Simulation summary

According to HSE06, interstitial Cl in Al7BN8 (Cm) (an ordered alloy) has a nearest-neighbour Cl–B distance, charge state -3 of 1.79 angstrom.